Relaxed structures from a DFT study of interstitial He at the C core of the Lomer edge dislocation in SiC (F-43m)

They can include metastable forms and reference structures, such as a clean host or a free molecule. Learned potentials proposed many of the starting structures, and made any amorphous part.

The defect in the dipole's cell (C280HeSi280, charge +2), relaxed in r2SCAN:
561
Lattice="15.3561 -15.482 -1.5404 15.3562 15.482 1.5401 0 0 12.3218" pbc="T T T"
Si 15.319 -13.821 0.002
C 13.916 -12.654 0.001
C 16.969 -12.727 0
Si 15.75 -9.399 0
Si 18.829 -9.443 0
Si 12.74 -9.323 0
Si 9.729 -9.209 0.001
C 20.431 -8.354 -0.001
C 14.277 -8.267 -0.001
C 17.314 -8.306 -0.001
C 8.187 -8.196 0
C 11.271 -8.209 0
Si 6.647 -5.162 0
Si 9.725 -5.163 -0.001
Si 12.735 -5.075 -0.002
Si 15.731 -4.991 -0.002
Si 18.819 -4.952 -0.001
Si 21.962 -4.887 0.002
Si 25.125 -4.888 0.003
C 8.187 -4.178 0
C 5.175 -4.059 0.002
C 11.198 -4.059 -0.002
C 14.163 -3.905 -0.002
C 17.212 -3.859 -0.002
C 20.336 -3.793 0
C 26.751 -3.794 0.002
C 23.543 -3.706 0.011
Si 7.034 -1.042 0.001
Si 9.337 -1.042 -0.001
Si 4.181 -0.676 0.001
Si 12.189 -0.675 -0.001
Si 1.131 -0.582 0.002
Si 15.24 -0.581 -0.002
Si 18.347 -0.516 -0.002
Si 28.739 -0.517 0.002
Si 21.541 -0.368 -0.001
Si 25.547 -0.369 0.002
C 15.069 -14.906 1.541
Si 14.077 -11.566 1.541
Si 17.127 -11.633 1.541
C 18.76 -10.563 1.54
C 15.665 -10.492 1.54
C 12.676 -10.378 1.54
Si 8.186 -7.183 1.54
Si 11.274 -7.188 1.54
Si 14.289 -7.199 1.539
Si 17.326 -7.195 1.539
Si 20.434 -7.207 1.54
Si 23.543 -7.21 1.54
C 6.639 -6.177 1.541
C 9.735 -6.177 1.54
C 12.779 -6.119 1.539
C 15.787 -6.083 1.539
C 18.865 -6.076 1.539
C 21.986 -6.039 1.541
Si 8.186 -3.175 1.54
Si 5.248 -3.018 1.542
Si 11.123 -3.018 1.539
Si 14.037 -2.822 1.538
Si 17.093 -2.76 1.538
Si 20.254 -2.67 1.539
Si 26.833 -2.67 1.541
Si 23.544 -2.541 1.543
C 6.769 -2.05 1.541
C 9.604 -2.049 1.539
C 3.93 -1.756 1.542
C 12.442 -1.755 1.538
C 15.461 -1.667 1.538
C 18.556 -1.61 1.538
C 28.53 -1.611 1.541
C 21.769 -1.48 1.54
C 25.317 -1.481 1.541
Si 6.24 1.438 1.541
Si 10.13 1.439 1.539
Si 3.054 1.599 1.541
Si 13.318 1.6 1.539
Si 16.41 1.662 1.538
Si 19.434 1.755 1.539
Si 27.653 1.756 1.542
Si 22.255 2.078 1.538
Si 24.833 2.078 1.54
C 8.188 2.409 1.54
C 4.782 2.654 1.541
C 11.592 2.654 1.539
C 14.76 2.755 1.539
C 17.814 2.828 1.54
C 20.703 3.044 1.54
C 26.384 3.044 1.54
C 23.544 3.319 1.54
Si 6.622 5.945 1.54
Si 9.752 5.946 1.54
Si 12.9 6.039 1.54
Si 15.979 6.083 1.54
Si 18.99 6.16 1.54
Si 22 6.273 1.54
C 8.187 7.11 1.54
C 11.299 7.127 1.54
C 14.416 7.175 1.541
C 17.453 7.214 1.541
C 20.459 7.273 1.541
Si 18.994 10.408 1.541
Si 12.912 10.53 1.542
Si 15.999 10.491 1.541
C 14.517 11.622 1.542
C 17.566 11.576 1.542
Si 15.319 -13.821 3.082
C 13.916 -12.654 3.08
C 16.969 -12.727 3.081
Si 15.75 -9.399 3.08
Si 18.829 -9.444 3.08
Si 12.74 -9.323 3.08
Si 9.729 -9.209 3.08
C 20.431 -8.356 3.08
C 14.277 -8.267 3.079
C 17.313 -8.306 3.079
C 8.187 -8.196 3.08
C 11.271 -8.209 3.079
Si 6.646 -5.162 3.081
Si 9.725 -5.163 3.08
Si 12.735 -5.075 3.079
Si 15.731 -4.991 3.079
Si 18.82 -4.951 3.079
Si 21.965 -4.883 3.08
Si 25.122 -4.883 3.08
C 8.187 -4.178 3.08
C 5.175 -4.059 3.082
C 11.198 -4.059 3.079
C 14.163 -3.904 3.079
C 17.213 -3.859 3.078
C 20.338 -3.792 3.079
C 26.749 -3.792 3.081
C 23.543 -3.695 3.08
Si 7.034 -1.042 3.081
Si 9.337 -1.042 3.079
Si 4.181 -0.676 3.082
Si 12.189 -0.675 3.079
Si 1.13 -0.582 3.082
Si 15.242 -0.581 3.078
Si 18.35 -0.517 3.078
Si 28.736 -0.518 3.082
Si 21.547 -0.369 3.079
Si 25.54 -0.369 3.081
C 5.902 0.379 3.081
C 10.471 0.379 3.079
C 2.801 0.517 3.082
C 13.571 0.517 3.079
C 16.661 0.577 3.079
C 19.759 0.672 3.079
C 27.328 0.672 3.081
C 22.727 1.065 3.079
C 24.36 1.065 3.081
Si 8.187 3.58 3.08
Si 4.91 3.762 3.081
Si 11.463 3.762 3.079
Si 14.602 3.849 3.079
Si 17.653 3.916 3.079
Si 20.608 4.095 3.079
Si 26.479 4.095 3.081
Si 23.543 4.283 3.08
C 6.597 4.782 3.08
C 9.777 4.782 3.08
C 12.969 4.919 3.08
C 16.065 4.989 3.08
C 19.054 5.104 3.08
C 22.013 5.267 3.08
C 25.074 5.267 3.08
Si 11.296 8.275 3.081
Si 14.404 8.287 3.081
Si 17.441 8.283 3.081
Si 20.455 8.294 3.08
C 9.744 9.442 3.082
C 12.865 9.405 3.082
C 15.943 9.398 3.082
C 18.95 9.362 3.082
Si 14.637 12.722 3.082
Si 17.691 12.66 3.082
C 16.268 13.814 3.082
C 15.071 -14.905 4.622
Si 14.078 -11.566 4.621
Si 17.127 -11.633 4.621
C 18.761 -10.563 4.621
C 15.665 -10.492 4.62
C 12.677 -10.377 4.62
Si 8.186 -7.184 4.62
Si 11.274 -7.189 4.62
Si 14.289 -7.199 4.619
Si 17.326 -7.195 4.619
Si 20.434 -7.207 4.619
Si 23.543 -7.21 4.62
C 6.639 -6.177 4.621
C 9.735 -6.177 4.62
C 12.779 -6.12 4.619
C 15.787 -6.083 4.619
C 18.865 -6.077 4.619
C 21.986 -6.039 4.618
Si 8.186 -3.175 4.62
Si 5.248 -3.018 4.622
Si 11.123 -3.018 4.619
Si 14.037 -2.822 4.619
Si 17.093 -2.76 4.619
Si 20.254 -2.67 4.619
Si 26.833 -2.67 4.621
Si 23.544 -2.541 4.617
C 6.769 -2.05 4.622
C 9.604 -2.049 4.619
C 3.93 -1.756 4.622
C 12.442 -1.755 4.619
C 15.461 -1.667 4.619
C 18.556 -1.61 4.619
C 28.53 -1.611 4.622
C 21.77 -1.48 4.619
C 25.317 -1.481 4.62
Si 6.24 1.438 4.621
Si 10.13 1.439 4.619
Si 3.054 1.599 4.622
Si 13.318 1.6 4.619
Si 16.41 1.662 4.618
Si 19.434 1.755 4.618
Si 27.653 1.756 4.621
Si 22.255 2.078 4.62
Si 24.833 2.078 4.622
C 8.188 2.409 4.62
C 4.782 2.654 4.621
C 11.592 2.654 4.62
C 14.76 2.755 4.62
C 17.814 2.828 4.619
C 20.703 3.044 4.62
C 26.384 3.044 4.62
C 23.544 3.319 4.62
Si 6.622 5.945 4.62
Si 9.752 5.945 4.62
Si 12.901 6.038 4.62
Si 15.98 6.083 4.62
Si 18.99 6.16 4.619
Si 22 6.273 4.619
C 8.187 7.109 4.62
C 11.299 7.126 4.621
C 14.417 7.175 4.621
C 17.453 7.214 4.621
C 20.459 7.273 4.62
Si 18.993 10.408 4.622
Si 12.911 10.531 4.622
Si 15.998 10.491 4.622
C 14.517 11.622 4.622
C 17.566 11.576 4.622
C 23.543 -3.706 6.149
Si 15.321 -13.82 6.162
C 13.918 -12.653 6.161
C 16.97 -12.727 6.161
Si 15.75 -9.399 6.16
Si 18.829 -9.443 6.16
Si 12.74 -9.323 6.161
Si 9.729 -9.21 6.16
C 20.431 -8.354 6.16
C 14.277 -8.267 6.159
C 17.314 -8.306 6.16
C 8.187 -8.196 6.161
C 11.271 -8.209 6.16
Si 6.646 -5.162 6.161
Si 9.725 -5.163 6.16
Si 12.735 -5.075 6.159
Si 15.731 -4.991 6.159
Si 18.819 -4.952 6.159
Si 21.962 -4.887 6.157
Si 25.125 -4.888 6.158
C 8.187 -4.178 6.161
C 5.175 -4.06 6.162
C 11.198 -4.059 6.159
C 14.163 -3.905 6.159
C 17.212 -3.859 6.159
C 20.336 -3.793 6.158
C 26.751 -3.794 6.16
Si 7.034 -1.042 6.162
Si 9.337 -1.042 6.16
Si 4.181 -0.676 6.162
Si 12.189 -0.675 6.159
Si 1.131 -0.582 6.162
Si 15.24 -0.581 6.159
Si 18.347 -0.516 6.158
Si 28.739 -0.517 6.162
Si 21.541 -0.368 6.159
Si 25.547 -0.369 6.161
C 5.902 0.379 6.162
C 10.47 0.38 6.16
C 2.802 0.517 6.162
C 13.571 0.517 6.159
C 16.659 0.578 6.159
C 19.755 0.675 6.158
C 27.332 0.674 6.16
C 22.726 1.065 6.161
C 24.361 1.064 6.162
Si 8.187 3.58 6.161
Si 4.91 3.762 6.161
Si 11.463 3.762 6.16
Si 14.602 3.85 6.16
Si 17.652 3.916 6.159
Si 20.607 4.096 6.158
Si 26.48 4.096 6.16
Si 23.543 4.286 6.158
C 6.597 4.782 6.161
C 9.777 4.782 6.161
C 12.969 4.919 6.161
C 16.065 4.99 6.161
C 19.054 5.105 6.16
C 22.012 5.268 6.159
C 25.075 5.268 6.16
Si 11.296 8.275 6.16
Si 14.404 8.287 6.161
Si 17.441 8.283 6.161
Si 20.455 8.294 6.16
C 9.744 9.442 6.159
C 12.865 9.405 6.161
C 15.943 9.398 6.162
C 18.951 9.362 6.162
Si 14.637 12.722 6.162
Si 17.691 12.66 6.162
C 16.268 13.814 6.162
C 15.073 -14.905 7.702
Si 14.078 -11.566 7.702
Si 17.127 -11.633 7.702
C 18.761 -10.562 7.701
C 15.666 -10.492 7.701
C 12.677 -10.377 7.701
Si 8.186 -7.184 7.701
Si 11.273 -7.189 7.701
Si 14.289 -7.199 7.7
Si 17.326 -7.195 7.7
Si 20.435 -7.205 7.7
Si 23.543 -7.209 7.701
C 6.639 -6.177 7.701
C 9.735 -6.177 7.7
C 12.779 -6.12 7.699
C 15.787 -6.083 7.699
C 18.865 -6.076 7.7
C 21.987 -6.037 7.7
Si 8.186 -3.176 7.701
Si 5.249 -3.019 7.702
Si 11.123 -3.019 7.7
Si 14.035 -2.822 7.699
Si 17.089 -2.76 7.699
Si 20.246 -2.668 7.696
Si 26.841 -2.669 7.699
Si 23.545 -2.567 7.674
C 6.769 -2.05 7.702
C 9.604 -2.049 7.7
C 3.931 -1.756 7.703
C 12.441 -1.755 7.699
C 15.458 -1.667 7.699
C 18.549 -1.609 7.699
C 28.537 -1.61 7.702
C 21.746 -1.478 7.693
C 25.341 -1.479 7.695
Si 6.241 1.438 7.702
Si 10.13 1.439 7.7
Si 3.055 1.6 7.702
Si 13.317 1.6 7.699
Si 16.408 1.662 7.699
Si 19.43 1.759 7.695
Si 27.657 1.759 7.698
Si 22.255 2.084 7.698
Si 24.833 2.084 7.701
C 8.188 2.409 7.701
C 4.782 2.654 7.702
C 11.591 2.654 7.7
C 14.759 2.755 7.7
C 17.812 2.828 7.7
C 20.701 3.046 7.699
C 26.386 3.045 7.7
C 23.544 3.324 7.698
Si 6.622 5.945 7.701
Si 9.752 5.946 7.701
Si 12.9 6.039 7.701
Si 15.979 6.083 7.701
Si 18.99 6.16 7.7
Si 22 6.273 7.7
C 8.187 7.11 7.701
C 11.299 7.127 7.701
C 14.416 7.175 7.702
C 17.453 7.214 7.702
C 20.459 7.273 7.701
Si 18.994 10.408 7.702
Si 12.912 10.53 7.701
Si 15.999 10.491 7.702
C 14.518 11.622 7.702
C 17.566 11.576 7.702
Si 15.321 -13.82 9.243
C 13.918 -12.653 9.242
C 16.97 -12.727 9.242
Si 15.75 -9.399 9.241
Si 18.83 -9.443 9.241
Si 12.74 -9.323 9.242
Si 9.729 -9.21 9.242
C 20.432 -8.354 9.241
C 14.277 -8.267 9.24
C 17.314 -8.306 9.24
C 8.187 -8.196 9.241
C 11.271 -8.209 9.241
Si 6.646 -5.162 9.241
Si 9.725 -5.163 9.241
Si 12.734 -5.075 9.24
Si 15.73 -4.991 9.24
Si 18.819 -4.95 9.24
Si 21.964 -4.881 9.241
Si 25.123 -4.881 9.241
C 8.187 -4.178 9.241
C 5.175 -4.06 9.243
C 11.198 -4.059 9.24
C 14.162 -3.905 9.239
C 17.211 -3.859 9.239
C 20.335 -3.79 9.24
C 26.752 -3.79 9.242
C 23.543 -3.693 9.241
Si 7.034 -1.042 9.242
Si 9.337 -1.042 9.24
He 23.544 -1.048 9.241
Si 4.182 -0.676 9.243
Si 12.188 -0.675 9.24
Si 1.134 -0.582 9.243
Si 15.238 -0.581 9.239
Si 18.338 -0.517 9.239
Si 28.748 -0.518 9.243
Si 21.494 -0.349 9.24
Si 25.593 -0.348 9.242
C 5.902 0.379 9.242
C 10.47 0.38 9.24
C 2.803 0.517 9.243
C 13.569 0.518 9.24
C 16.656 0.578 9.24
C 19.743 0.679 9.24
C 27.343 0.678 9.242
C 22.715 1.08 9.24
C 24.372 1.079 9.242
Si 8.187 3.58 9.241
Si 4.91 3.762 9.242
Si 11.463 3.762 9.241
Si 14.602 3.85 9.24
Si 17.652 3.916 9.24
Si 20.607 4.096 9.24
Si 26.48 4.096 9.242
Si 23.543 4.285 9.241
C 6.597 4.782 9.241
C 9.777 4.783 9.241
C 12.969 4.919 9.241
C 16.065 4.99 9.241
C 19.053 5.104 9.241
C 22.012 5.268 9.241
C 25.075 5.268 9.241
Si 11.296 8.277 9.242
Si 14.404 8.287 9.242
Si 17.441 8.283 9.242
Si 20.455 8.294 9.241
C 9.744 9.445 9.241
C 12.865 9.405 9.242
C 15.943 9.398 9.242
C 18.951 9.362 9.242
Si 14.64 12.722 9.243
Si 17.693 12.659 9.243
C 16.271 13.814 9.243
C 15.071 -14.905 10.783
Si 14.078 -11.566 10.783
Si 17.127 -11.633 10.782
C 18.761 -10.562 10.781
C 15.665 -10.492 10.781
C 12.677 -10.377 10.782
Si 8.186 -7.184 10.781
Si 11.273 -7.189 10.781
Si 14.289 -7.199 10.781
Si 17.326 -7.195 10.78
Si 20.435 -7.205 10.781
Si 23.543 -7.209 10.781
C 6.639 -6.177 10.782
C 9.735 -6.177 10.781
C 12.779 -6.12 10.78
C 15.787 -6.083 10.78
C 18.865 -6.076 10.78
C 21.987 -6.037 10.781
Si 8.186 -3.175 10.781
Si 5.249 -3.019 10.783
Si 11.123 -3.019 10.78
Si 14.035 -2.822 10.78
Si 17.089 -2.76 10.78
Si 20.246 -2.668 10.783
Si 26.841 -2.669 10.785
Si 23.544 -2.567 10.808
C 6.769 -2.05 10.783
C 9.604 -2.049 10.78
C 3.931 -1.756 10.783
C 12.441 -1.755 10.78
C 15.458 -1.667 10.779
C 18.549 -1.609 10.779
C 28.537 -1.61 10.783
C 21.745 -1.478 10.787
C 25.341 -1.479 10.789
Si 6.241 1.438 10.782
Si 10.13 1.439 10.78
Si 3.055 1.6 10.783
Si 13.317 1.6 10.78
Si 16.408 1.662 10.78
Si 19.43 1.759 10.784
Si 27.657 1.76 10.787
Si 22.255 2.084 10.781
Si 24.833 2.084 10.784
C 8.187 2.409 10.781
C 4.782 2.654 10.782
C 11.591 2.654 10.781
C 14.759 2.755 10.781
C 17.812 2.828 10.781
C 20.701 3.046 10.782
C 26.386 3.046 10.783
C 23.544 3.324 10.784
Si 6.623 5.946 10.781
Si 9.752 5.946 10.781
Si 12.9 6.039 10.781
Si 15.979 6.083 10.782
Si 18.99 6.16 10.781
Si 22 6.273 10.781
C 8.187 7.11 10.781
C 11.299 7.128 10.782
C 14.416 7.175 10.782
C 17.453 7.214 10.782
C 20.459 7.273 10.782
Si 18.994 10.407 10.783
Si 12.911 10.532 10.782
Si 15.999 10.491 10.783
C 14.518 11.622 10.783
C 17.567 11.576 10.783
C 5.902 0.379 12.323
C 10.47 0.38 12.32
C 2.802 0.517 12.323
C 13.571 0.517 12.32
C 16.659 0.578 12.32
C 19.755 0.675 12.321
C 27.332 0.674 12.324
C 22.726 1.065 12.319
C 24.361 1.064 12.321
Si 8.187 3.58 12.322
Si 4.91 3.762 12.322
Si 11.463 3.762 12.321
Si 14.602 3.85 12.321
Si 17.652 3.916 12.321
Si 20.607 4.096 12.321
Si 26.48 4.096 12.323
Si 23.543 4.286 12.323
C 6.597 4.782 12.322
C 9.777 4.782 12.321
C 12.969 4.919 12.321
C 16.065 4.99 12.322
C 19.054 5.105 12.322
C 22.012 5.269 12.322
C 25.075 5.268 12.323
Si 11.296 8.277 12.322
Si 14.404 8.287 12.322
Si 17.441 8.283 12.322
Si 20.455 8.294 12.322
C 9.744 9.445 12.322
C 12.865 9.406 12.323
C 15.943 9.398 12.323
C 18.951 9.362 12.323
Si 14.64 12.722 12.323
Si 17.693 12.66 12.323
C 16.271 13.814 12.323
